| compound | symmetry | case | method | result |
|---|---|---|---|---|
| SrN2 (strontium pernitride) | I4/mmm | on the lattice of CaN2 | r²SCAN | electronic DOS in a window of about ±0.2 eV centered on the Fermi energy 0.428 states/eV per atom; mean magnitude of the group velocity on the Fermi surface 6.024 10⁵ m/s |
| fcc copper | - | - | WC | electronic DOS in a window of about ±0.2 eV centered on the Fermi energy 0.297 states/eV per atom; mean magnitude of the group velocity on the Fermi surface 10.91 10⁵ m/s |
| MoN (molybdenum mononitride) | P63/mmc | - | r²SCAN | electronic DOS in a window of about ±0.2 eV centered on the Fermi energy 0.352 states/eV per atom |
| V4CN3 | Pm-3m | - | LAK | electronic DOS in a window of about ±0.2 eV centered on the Fermi energy 0.728 states/eV per atom |